DFT results

CH<sub>3</sub>C(O)CHC(CH<sub>2</sub>)O* → CH<sub>2</sub>C(O)CHC(CH<sub>2</sub>)O* + H* on Ni(111) was studied in RPBE//rev-vdW-DF2, where its activation energy from the adsorbed reactant equals 0.73 eV.